DFT results

When randomly distributed Ag_Ta substitutional defects in Ta [Im-3m] (3.0 defects per 100 lattice sites) is calculated with GGA-PBEsol, the root-mean-square displacement of the atoms from their lattice sites is 0.03 Å and the largest principal strain against the perfect crystal at equal volume (in any cell, uncertain by up to 2 points) is 0.2 %.